Formula; Symmetry; System; Theory; Remark; Result
C1 I1 Sb1; Pmmn; -; PET-OMat-S+D3(BJ) (machine-learned potential); doubtful: it relaxed to a cell whose proportions differ from the given one's by over 8%; formation energy per atom 1.29 eV/atom
Ag2ZnSiS4; I-4; -; HSE06; -; cell volume per atom 21.0 A^3/atom
CsKMoOF5; Imm2; +2% biaxial strain in the (010) plane; r2SCAN; -; net spin moment 0.11 μB per atom
Hf2ZrTiO8; C2/m; +1.5% biaxial strain in the (001) plane, other dimensions held; evGW0@r2SCAN; -; theoretical band gap 4.66 eV
Co4 Ge1 Pt1 Ru2 Si4; I4mm; -; PBEsol+DMFT; -; "largest long-lived d-shell local moment in the paramagnetic state 0.357 Bohr magnetons; largest instantaneous d-shell magnetic moment 1.431 Bohr magnetons; quasi-particle mass in units of the bare band mass 1.446"
Cu3 Pd3 Sn2; Pmmm; using the Ni3Cu3Sn2 cell parameters; PBEsol; -; "average nearest-neighbor distance ⟨dNN⟩ 2.600 angstrom; mean distance d_avg of the 12 nearest atoms from the Pd site 2.650 angstrom"
Ag2 Se2 Sn1 Te1; Cmc2_1; -; LDA; doubtful: it includes the strain energy of another functional's geometry; formation energy per atom -0.08 eV/atom
Mo1 Se8 Sn3; P3m1; -; HSE06; doubtful: the average over energy may be far from the value at the Fermi level itself, and can even change the other way; electronic density of states near the Fermi level (within about 0.4 eV) 0.145 states/eV per atom